DFT results

HfCo3P2 in P6/mmm, No. 191
functional: PET-OMat-S (machine-learned potential)
mean atomic volume: 12 Å^3/atom

CrTiCN in Cm, No. 8, ε_[010] = +3.6%, uniaxial
functional: DFT (PBE)
mean atomic volume: 9 Å^3/atom